Simulation summary

HSE06 run on monoclinic Al₃BCaO₇ (space group #5) finished: min[E_CB2(k) − E_CB1(k)] for k near the CBM (HSE06, up to 5 eV) = 2.06 eV
PBEsol run on Ti2Al3 (space group C2/m), (11-2) surface finished: γ_surf = 1.67 J m⁻²
r²SCAN run on tetragonal chromium niobium oxide CrNb₂O₃ (space group #123) finished: site magnetic moment (max.) = 2.06 μB, μ_0M = 0.00 T, abs((N_↑ − N_↓)/(N_↑ + N_↓)) at E_F = 0.00 %, magnetic energy difference ΔE = E_other − E_FM (lowest-energy other order) = -30 meV per magnetic atom
r2SCAN+rVV10 run on rhombohedral calcium yttrium telluride CaY₂Te₄ (space group #166), element: Te finished: surface tellurium vacancy formation energy = 3.71 eV
r²SCAN run on orthorhombic barium zirconium molybdenum oxide Ba₁₂Zr₉Mo₂O₃₆ (space group #65) finished: mean atomic volume = 14.9 Å³/atom
r²SCAN run on β-brass (CuZn) (space group Pm-3m) finished: shear modulus = 40 GPa, Young modulus = 110 GPa [observed: shear modulus = 36.9 GPa (298 K, Hill average of single-crystal elastic constants, ultrasonic); CuZn (bcc): Young's modulus = 98.067 GPa (polycrystal)]
HSE06 run on rhombohedral rubidium zinc rhodium selenide RbZn₃RhSe₅ (space group #160) finished: computed smallest direct band-gap energy E_g,dir = 2.31 eV, ρ = 5.51 g cm⁻³
r2SCAN+U run on MoB2O4 (space group I-42d) finished: bulk modulus B = 184 GPa